Q: What does DD-r2SCANH with spin-orbit coupling give for CsAlS2 in C2/c, no. 15?
A: The calculated bandgap is 5.88 eV.

Task: estimate the r2SCAN meta-GGA result for ordered WGe0.5Si1.5 in P4mm, no. 99.
Answer: mean atomic volume 13.8 Å³/atom

Q: What does r2SCAN+rVV10 give for LiTaI6 in R-3, no. 148?
A: The ΔEf is -0.70 eV per atom.

Task: estimate the r2SCAN+rVV10 result for the (10-15) surface of WBSe3 in P3m1 (remark: may be polar).
Answer: surface energy per unit area 1.15 J m⁻²

Task: estimate the r2SCAN, from the Fermi surface result for TiTaN2 in P4/mmm, no. 123.
Answer: mean free-carrier plasma frequency ωpl 9.57 eV

Task: estimate the r2SCAN meta-GGA result for Dy3PbC(110) surface in Pm-3m, no. 221.
Answer: surface energy per unit area 1.28 J m⁻²

Q: What does r2SCAN+U give for TaVO5 in P4/n, no. 85?
A: The shear modulus is 56 GPa and the Young modulus is 125 GPa.

Task: estimate the Meep, on r2SCAN with the gap of HSE06 result for LiZnTiVN4 in Pc, no. 7 (gap: HSE06).
Answer: mask's best-focus shift between two pitches 5.8 nm and contrast of the reticle's dense line/space pattern 98.3 %

Task: estimate the r2SCAN+U result for ZnNiGe2O6 in R3, no. 146.
Answer: K0 206 GPa

Q: What does r2SCAN, harmonic give for NaBO2 in I-42d, no. 122?
A: The min ω_opt(Γ) (r2SCAN, < 0 if imaginary) is 167 cm-1, the highest q = 0 phonon frequency from the analytic part of the r2SCAN dynamical matrix is 982 cm-1, the lowest wavenumber of the cell-doubling phonons calculated with r2SCAN (negative if imaginary) is -28 cm-1, the r2SCAN most negative phonon frequency (0 if no imaginary modes) is -28 cm-1 and the maximum phonon frequency (r2SCAN) is 1140 cm-1.

Task: estimate the r2SCAN meta-GGA result for SiSeS in Pna2_1, no. 33.
Answer: ΔEf -0.59 eV per atom

Q: What does r2SCAN+U give for CuZnTiO4 in Imma, no. 74?
A: The magnetic moment is 0.00 μ_B/atom.

Q: What does HSE06 hybrid DFT give for ordered Ge0.25Si0.75 in I-42d, no. 122 (temperature: 300)?
A: The phonon thermal conductivity along c at 300 K from Boltzmann transport calculations with the HSE06 hybrid functional is 67.82 W/mK.
When Ge0.25Si0.75 (alloy, amorphous) is measured, the thermal conductivity is 0.76 W/(m K) (298 K, cross-plane, sputtered film).

Task: estimate the r2SCAN meta-GGA result for Sc2BiS in R-3m, no. 166.
Answer: magnetic moment 0.00 μ_B/atom

Task: estimate the PBE0 result for Mg2TaN3 in Cmc21.
Answer: magnetic moment 0.00 μ_B/atom

Q: What does perturbation theory (r2SCAN) give for RbMo2O4 in P1, no. 1 (temperature: 900, bands: hse06, carriers: electrons, doping: 19)?
A: The ε∞ (AMSET input) is 9.5.

Task: estimate the linear response in r2SCAN result for TiFe8Ru2Si9 in R-3m, no. 166 (spin-orbit: if heavy).
Answer: EPC constant λ (r2SCAN, SOC-corrected where applicable) 0.11

Task: estimate the r2SCAN meta-GGA result for W2CuAl5 in P-4m2, no. 115.
Answer: K0 167 GPa

Task: estimate the r2SCAN+DMFT at 600 K with a fixed double counting, paramagnetic, with an assumed rate for phonons result for ordered Fe3Ge0.5Si0.5 in P4/mmm, no. 123.
Answer: ρ(T = 600 K) calculated within DMFT 151 μΩ cm and thermoelectric power calculated within DMFT at 600 K -17 μV K⁻¹

Q: What does r2SCAN meta-GGA give for the (131) surface of Ta5W4B2 in Cmmm?
A: The electron work function is 4.49 eV.

Q: What does r2SCAN meta-GGA give for NbMn in Pm-3m, no. 221?
A: The shear modulus is 106 GPa and the Young modulus is 277 GPa.

Q: What does r2SCAN meta-GGA give for Y2InN in Cmcm?
A: The shear modulus is 65 GPa and the Young modulus is 157 GPa.

Q: What does r2SCAN meta-GGA give for Pr23Os7Cd4 in P6_3mc, no. 186 (remark: 4f moments left out)?
A: The highest magnetic moment on any atom is 0.04 Bohr magnetons, the saturation magnetization is 0.01 T and the absolute spin polarisation at the Fermi level is 3 %.

Task: estimate the r2SCAN+rVV10 result for AlGeSe in R-3m, no. 166.
Answer: magnetic moment 0.00 μ_B/atom

Q: What does HSE06 hybrid DFT give for Hg3UO6 in R-3 (temperature: 300)?
A: The phonon thermal conductivity along c at 300 K from Boltzmann transport calculations with the HSE06 hybrid functional is 0.95 W/mK.

Task: estimate the r2SCAN meta-GGA result for BaNb2O6 in P4/mmm, no. 123.
Answer: calculated density 5.45 g cm⁻³ and energy of cohesion 6.60 eV per atom
Experiment gives BaNb2O6 (phase not stated) a density of 5.44 g/cm³.

Task: estimate the anisotropic Eliashberg theory in r2SCAN result for NiCu4Al5 in C2/m.
Answer: Tc within anisotropic Migdal-Eliashberg theory at the r2SCAN level 0.0 K

Task: estimate the HSE06 hybrid DFT result for Bi2O2S in Pnnm, no. 58.
Answer: ΔEf -0.89 eV per atom

Q: What does HSE06 hybrid DFT give for Sr3Ca2Hf4O13 in Cmc2_1, no. 36?
A: The ΔEf is -3.41 eV per atom.

Task: estimate the strained cells' stresses (r2SCAN+rVV10) result for NaBiSe2 in Fd-3m, no. 227 (temperature: 600, bands: hse06, carriers: electrons, doping: 19).
Answer: longitudinal modulus CL as entered in AMSET 77 GPa

Q: What does r2SCAN meta-GGA give for Ag2CdSiO4(301) surface in I-4, no. 82?
A: The surface energy per unit area is 0.70 J m⁻².

Q: What does r2SCAN meta-GGA give for Tm5AsS5 in C2/m, no. 12?
A: The K0 is 84 GPa.